{"compound": "α-cristobalite SiO₂(101) surface with 4.9 single silanol groups per nm²", "system": "O atom (in C10H10O3Y; bonded to O and C; one of 2 alike) of the adsorbed product of the step O-Y(C5H5)2* + O3 → O-Y(C5H5)(C5H5O3)* (earlier: YCp3 binds at O-H and loses Cp as CpH), surface coverage 0.61 nm⁻²", "method": "r²SCAN ΔSCF on r²SCAN+rVV10 geometries", "remark": "its lab check passed, but had no case like this; the product may have lower forms", "O 1s XPS shift due to initial-state effects, measured from the substrate's own peak [eV]": 1.46}
{"compound": "bare, unpassivated (110) In₀.₅Ga₀.₅As", "system": "O atom (in O2; bonded to O, and to As of the surface) of reacted O3 (split into O2 (on As and Ga) and O (on As and Ga)), surface coverage 0.69 nm⁻²", "method": "r²SCAN ΔSCF on r²SCAN+rVV10 geometries", "remark": "not checked against measurements; the alloy is an ordered stand-in; other products may be lower", "initial-state part of the O 1s XPS chemical shift relative to oxygen bonded to one neighboring oxygen in O₃ vapor [eV]": -1.40}
{"compound": "Si(100)-(2×1):H,OH with one of each on every dimer and all OH along the same edge of the row", "system": "O atom (in a molecule with no bond to the surface; bonded to H and O; accepting an H bond from O, donating an H bond to O; one of 2 alike) of intact adsorbed H2O2, surface coverage 0.85 nm⁻²", "method": "r²SCAN ΔSCF on r²SCAN+rVV10 geometries", "remark": "not checked against measurements; the surface is metastable, as it has a lower form; at best metastable, as a reacted form is lower", "initial-state term of the O 1s core-level binding-energy shift relative to O with H and O neighbours in gaseous H₂O₂ [eV]": -0.02}
{"compound": "hydroxylated hexagonal La₂O₃(0001) (10.0 OH/nm²)", "system": "O atom (in C3H7AlO; bonded to C and Al) of the adsorbed product of the step O-H* + O-AlMe(OiPr)* → (O)2Al(OiPr)* + CH4 (earlier: AlMe2(OiPr) monomer binds at O-H and loses Me as CH4), surface coverage 0.83 nm⁻²", "method": "r²SCAN ΔSCF on r²SCAN+rVV10 geometries", "remark": "its lab check passed, but had no case like this; one of several forms of this termination; the surface is metastable, as it has a lower form; the substrate's O line converged slowly; the product may have lower forms", "O 1s XPS shift due to initial-state effects, measured from the substrate's own peak [eV]": 1.23}
{"compound": "hydroxylated α-Al₂O₃(0001) surface with 15.3 bridging OH groups per nm²", "system": "O atom (in CH3O3S; bonded to S, and to Al of the surface; accepting an H bond from O) of the adsorbed product of the step OH* + MeSO3H → O3SMe* + H2O, surface coverage 0.73 nm⁻²", "method": "r²SCAN ΔSCF on r²SCAN+rVV10 geometries", "remark": "not checked against measurements; the product may have lower forms", "initial-state part of the O 1s shift (relative to O bonded to S in gaseous MeSO3H) [eV]": -0.42}